First-principles data

According to DFT (r2SCAN), tetragonal Cd₄GeSTe₄ [#107] has a density of states N(E) averaged over approximately EF ± 0.2 eV of 0.213 states/eV per atom.
According to hybrid DFT (HSE06), BaAuP [I-4m2] has a density of states N(E) averaged over approximately EF ± 0.2 eV of 0.084 states/eV per atom, a GH of 30.70 GPa, a Hill-averaged Young's modulus of 78.87 GPa, an elastic modulus C11 of 102.8 GPa, an elastic modulus C12 of 41.00 GPa and an elastic modulus C13 of 33.32 GPa.
According to mBEEF, tetragonal Au₄Ca₂GaGe₃ [#115] (at p = 8 GPa) (remark: doubtful: the average over energy may be far from the value at the Fermi level itself, and can even change the other way) has a density of states N(E) averaged over approximately EF ± 0.2 eV of 0.359 states/eV per atom.
According to DFT (PBEsol), MnPd2 [Cmcm] (on the lattice of MnFe2) has a density of states N(E) averaged over approximately EF ± 0.2 eV of 1.206 states/eV per atom, a spin polarisation near the Fermi level of 40.84 %, a GH of 205.0 GPa, a Hill-averaged Young's modulus of 565.4 GPa, a maximum atom-resolved spin moment of 1.165 Bohr magnetons and a polycrystalline Poisson's ratio ν (Hill average) of 0.379. Experimentally, unstrained MnPd2 (orthorhombic, Pnma) has an ordered moment of 4 μB (powder, for Mn, sample with 32 at% Mn, neutron diffraction).
At the DFT (r2SCAN) level, rhombohedral CMoSiTi [#160] (at p = 1.5 GPa) shows a density of states N(E) averaged over approximately EF ± 0.2 eV of 0.738 states/eV per atom and a mean carrier speed at the Fermi energy of 3.546 10⁵ m/s.
According to DFT (PBEsol), cubic CoNi₃S₄ [#215] has a density of states N(E) averaged over approximately EF ± 0.2 eV of 0.731 states/eV per atom, a spin polarisation near the Fermi level of 30.68 % and a maximum atom-resolved spin moment of 0.986 Bohr magnetons.
At the rev-vdW-DF2 level, trigonal CuGeIn₂O₅ [#156] (remark: doubtful: the cells may be in different spin or electronic states, so their differences needn't come from the stated change) shows a density of states N(E) averaged over approximately EF ± 0.2 eV of 0.425 states/eV per atom.
At the DFT (PBEsol) level, Ta8Ge [I4/mmm] (on the lattice of Ta8In) shows a density of states N(E) averaged over approximately EF ± 0.2 eV of 1.012 states/eV per atom, an elastic modulus C11 of 132.2 GPa, an elastic modulus C12 of 230.7 GPa, an elastic modulus C13 of 151.0 GPa, an elastic modulus C33 of 232.3 GPa and an elastic modulus C44 of 69.52 GPa.
According to DFT-LDA, La2MnCo3P4 [P-4m2] has a density of states N(E) averaged over approximately EF ± 0.2 eV of 0.552 states/eV per atom.
At the DFT (PBEsol) level, Sc3AlO [Pm-3m] (-1.5% biaxial strain in the (111) plane) shows a density of states N(E) averaged over approximately EF ± 0.2 eV of 0.613 states/eV per atom, an elastic strain energy of 5.713 meV/atom and a direction-averaged in-plane stress σip (positive for tension) of -3.686 GPa.
According to DFT (PBEsol), tetragonal BaLaS₅Ti₂ [#123] has a density of states N(E) averaged over approximately EF ± 0.2 eV of 0.386 states/eV per atom, a GH of 41.36 GPa, a Hill-averaged Young's modulus of 105.9 GPa, an elastic modulus C11 of 185.3 GPa, an elastic modulus C12 of 67.62 GPa and an elastic modulus C13 of 32.60 GPa.
According to DFT (PBEsol), tetragonal Cd₄O₅Sn [#139] has a density of states N(E) averaged over approximately EF ± 0.2 eV of 0.085 states/eV per atom.